DFT results

LiBr in Pm-3m | WC (remark: doubtful: it includes the strain energy of another functional's geometry) | energy difference ΔE with respect to the wurtzite phase: 236.6 meV atom⁻¹